Simulation summary

## SnZrCl6 in R-3, uniaxially strained by +0.8% along [0001]
DFT-LDA results
strain energy per atom: 0.144 meV atom⁻¹
uniaxial stress (+ tensile, − compressive): 0.231 GPa

## Sc2CrN3 in C2/m
optPBE-vdW results
mean atomic volume: 10.7 A^3/atom

## BaIn2O2 in I41/amd
r2SCAN meta-GGA results
calculated band gap E_g: 0.00 eV

## CaMgAu2Al in I-4m2
r2SCAN meta-GGA results
product of resistivity and electron mean free path along the c direction: 15.61 10⁻¹⁶ Ω m²

## Ta2GeC in P63/mmc
DFT-LDA results
calculated band gap E_g: 0.00 eV

## CdPb2S3 in Immm, -1.6% equibiaxial strain in (001)
r2SCAN meta-GGA results
calculated minimum direct band gap: 1.390 eV

## InGa3AsSb3 in R3m
optB88-vdW results
remark: doubtful: it includes the strain energy of another functional's geometry
E_f: -0.13 eV per atom

## RbBaAs in F-43m
HSE06 hybrid DFT results
remark: doubtful: it includes the strain energy of another functional's geometry
E_f: -0.82 eV per atom

## L12 NbRh3, -3% equibiaxial strain in (111)
HSE06 hybrid DFT results
remark: without LO-TO splitting
maximum zone-center phonon frequency (no LO-TO splitting): 288 cm-1

## AuSb in Cmcm
BEEF-vdW results
softest optical mode frequency at q = 0 (negative if unstable): 48.69 cm-1

## CaBiO2Cl in P21/m
PBEsol+D3(BJ) results
E_f: -2.18 eV per atom

## SiBr2Cl in C2/m
rVV10 results
remark: without LO-TO splitting
maximum zone-center phonon frequency (no LO-TO splitting): 557 cm-1